Calculated properties

compound & space group & system & method & remark & result & measured \\
\hline
Sr6As3I2Cl & C2/m & - & MACE-MPA-0 (machine-learned potential) & - & E_form -1.58 eV atom⁻¹ & - \\
CuIn & P6/mmm & - & optB86b-vdW & - & theoretical band gap 0.00 eV & - \\
Al8P7As & R3m & - & DFT (PBEsol) & without LO-TO splitting & top zone-centre optical mode 478 cm⁻¹ & - \\
SnO₂ (tin dioxide) & Pmn2₁ & - & DFT (r2SCAN) & - & long-wavelength refractive index n∞ averaged over polarisation directions 2.198 & SnO2 (P42/mnm): refractive index = 1.997 (at 589 nm) \\
barium calcium bismuth oxide BaCa₄Bi₂O₂ & Pmm2 & - & hybrid DFT (HSE06) & - & mass per unit volume 5.218 g/cc; average distance from each atom to its closest neighbor 2.606 angstrom; cell length a 4.859 angstrom; lattice parameter b 5.023 angstrom; lattice parameter c 9.748 angstrom; average distance from Ba to its 2 nearest neighbors 2.564 angstrom & - \\
GeSnS₂Se₂ & Pm & on the lattice of HfSnS2Se2 & rVV10 & without LO-TO splitting & top zone-centre optical mode 291 cm⁻¹ & - \\
Ru₄GeSi₃ & R3 & - & DFT (PBEsol) & - & C33 398.8 GPa; C44 96.35 GPa; VRH Poisson's ratio 0.294; isotropic aggregate VP 6.394 km s⁻¹; shear sound speed (polycrystalline) 3.451 km s⁻¹; Debye temperature from elastic constants 485.4 K & - \\
ZrTi2SSe5 & P3m1 & on the lattice of ZrSn2SSe5 & r2SCAN+rVV10 & without LO-TO splitting & top zone-centre optical mode 308 cm⁻¹ & - \\